DFT results

crystal  system  method  remark  oxygen-17 quadrupolar coupling C_Q [MHz]
a-InGaZnO$_4$ (low density, 5.24 g/cc)  O atom (bonded to 2 In and 1 Zn; to 2 In and 2 Zn without the defect; 3.76 Å from the defect) at interstitial H (charge -1; as a hydroxyl; nearest metals Zn at 2.4 Å, Zn at 2.4 Å, Ga at 2.7 Å, In at 3.0 Å and Zn at 3.4 Å)  LAK on r²SCAN geometries  such values missed their lab check; a learned potential made the glass; metals trap two of the electrons, and in HSE06 such forms are almost never as stable as charge +1; includes a lasting rearrangement of the glass  4.80